Simulation summary

We ran HSE06 on Mn on Ti's site in tetragonal SrTiO3 (space group I4/mcm) (charge 0, spin 3/2, about C1 symmetry) (remark: some of the distortion may be the host's own; its structure isn't quite that of the measured centre) and found that its sum of Mn atomic spin populations is 2.89 electrons, its sum of O atomic spin populations is 0.10 electrons, its sum of Sr atomic spin populations is 0.01 electrons and its sum of Ti atomic spin populations is 0.00 electrons.